First-principles data

## tetragonal lanthanum vanadate, Ga replacing vanadium, 1 in 6
r2SCAN+rVV10 results
net magnetic moment of the simulation cell (spin only): 2 μ_B
maximum spin magnetic moment on a single atom: 0.380 μ_B

## α-germanium(IV) nitride, Zn replacing Ge (site 1 of 2), 1 in 12
GAM results
net magnetic moment of the simulation cell (spin only): 2 μ_B
maximum spin magnetic moment on a single atom: 0.434 μ_B

## VCdI4, neutral Cd vacancy in a sheet, 36-atom cell
HSE results
net magnetic moment of the simulation cell (spin only): 16 μ_B
maximum spin magnetic moment on a single atom: 2.815 μ_B

## gallium niobate (space group C2/m), Zn replacing Ga, 25% Zn
r2SCAN+rVV10 results
net magnetic moment of the simulation cell (spin only): 1 μ_B
maximum spin magnetic moment on a single atom: 0.252 μ_B

## Rb2MnHgCl6 (space group R-3), neutral vacancy on the Rb sublattice, 30-atom cell
TASK results
remark: not the ground state
net magnetic moment of the simulation cell (spin only): 13.99 μ_B
maximum spin magnetic moment on a single atom: 4.503 μ_B

## Cs2Cu3SnF12 (space group R-3m), neutral Cu vacancy, 36-atom cell
GGA-PBEsol results
remark: not the ground state; doubtful: the moment doesn't fit the electron count, so bands are partly filled on this k-mesh
net magnetic moment of the simulation cell (spin only): 2.388 μ_B
maximum spin magnetic moment on a single atom: 0.804 μ_B

## InAl3P3As (space group R3m), neutral vacancy on the In sublattice, 32-atom cell
BLYP results
remark: doubtful: the moment doesn't fit the electron count, so bands are partly filled on this k-mesh
net magnetic moment of the simulation cell (spin only): 0.778 μ_B
maximum spin magnetic moment on a single atom: 0.615 μ_B

## ordered Mg0.75Cd0.25S (space group P-43m), Ga replacing Cd, 1 in 8
PBEsol+D3 results
remark: doubtful: the moment doesn't fit the electron count, so bands are partly filled on this k-mesh
net magnetic moment of the simulation cell (spin only): 0.750 μ_B
maximum spin magnetic moment on a single atom: 0.230 μ_B

## lithium sulphate (space group Cmcm), neutral vacancy on the Li sublattice (4-fold site), 42-atom cell
DFT-LDA results
remark: doubtful
net magnetic moment of the simulation cell (spin only): 0.241 μ_B
maximum spin magnetic moment on a single atom: 0.024 μ_B

## Ba2HgS3 (space group Pnma), P replacing S (site 3 of 3), 8.33% P
GGA-PBEsol results
net magnetic moment of the simulation cell (spin only): 1 μ_B
maximum spin magnetic moment on a single atom: 0.442 μ_B

## Cd4Se3Te (space group P-4m2), Bi substituting for Se (site 2 of 2), 1 in 12
PBEsol+D3(BJ) results
remark: doubtful
net magnetic moment of the simulation cell (spin only): 0.333 μ_B
maximum spin magnetic moment on a single atom: 0.157 μ_B

## ZrTiSnS6, Br replacing S (site 1 of 2) in a sheet, 1 in 24
GGA-PBEsol results
remark: doubtful
net magnetic moment of the simulation cell (spin only): 0.998 μ_B

## delafossite YCuO2 (space group R-3m), Si replacing O, 6.25% Si
r²SCAN results
net magnetic moment of the simulation cell (spin only): 2 μ_B
maximum spin magnetic moment on a single atom: 0.340 μ_B

## SnGe2Si3N8 (space group Pm), neutral vacancy on the Ge sublattice (site 2 of 2), 28-atom cell
r²SCAN results
net magnetic moment of the simulation cell (spin only): 4 μ_B

## PtAgO2 (space group C2/m), Ir substituting for Pt, 1 in 6
r2SCAN+D3(BJ)-ATM results
net magnetic moment of the simulation cell (spin only): 0.982 μ_B
maximum spin magnetic moment on a single atom: 0.376 μ_B

## W3MoSSe7 (space group Pm), Bi replacing Se (site 6 of 7), 1 in 14
DFT-LDA results
remark: doubtful
net magnetic moment of the simulation cell (spin only): 0.007 μ_B
maximum spin magnetic moment on a single atom: 0.001 μ_B

## Ga2AlP3 (space group Cm), neutral vacancy on the Ga sublattice (site 4 of 4), 36-atom cell
DFT-LDA results
remark: doubtful: the moment doesn't fit the electron count, so bands are partly filled on this k-mesh
net magnetic moment of the simulation cell (spin only): 1.28 μ_B
maximum spin magnetic moment on a single atom: 0.152 μ_B

## rutile SnO2 (space group P42/mnm), Ru substituting for Sn, 1 in 8
optB86b-vdW results
net magnetic moment of the simulation cell (spin only): 2 μ_B
maximum spin magnetic moment on a single atom: 1.419 μ_B

## MgCdSeTe (space group R3m), Bi replacing Cd, 1 in 16
WC results
remark: doubtful: the moment doesn't fit the electron count, so bands are partly filled on this k-mesh
net magnetic moment of the simulation cell (spin only): 0.750 μ_B
maximum spin magnetic moment on a single atom: 0.327 μ_B

## KLi2LuSb2 (space group P-3m1), Ti replacing Lu, 1 in 4
r²SCAN results
remark: doubtful: the moment doesn't fit the electron count, so bands are partly filled on this k-mesh
net magnetic moment of the simulation cell (spin only): 1.149 μ_B
maximum spin magnetic moment on a single atom: 1.409 μ_B

## CdSb2O6 (space group P-31m), Mo substituting for Sb, 1 in 6
r²SCAN results
net magnetic moment of the simulation cell (spin only): 1 μ_B
maximum spin magnetic moment on a single atom: 0.786 μ_B

## CaInGaF6 (space group P312), Mg substituting for In, 25% Mg
BLYP results
net magnetic moment of the simulation cell (spin only): 1 μ_B
maximum spin magnetic moment on a single atom: 0.440 μ_B

## LiSc2NbO6 (space group R3), Ti replacing Nb, 1 in 4
r²SCAN results
net magnetic moment of the simulation cell (spin only): 1 μ_B

## SnZnS2, Cu substituting for Zn in a sheet, 1 in 8
r²SCAN results
net magnetic moment of the simulation cell (spin only): 1 μ_B
maximum spin magnetic moment on a single atom: 0.268 μ_B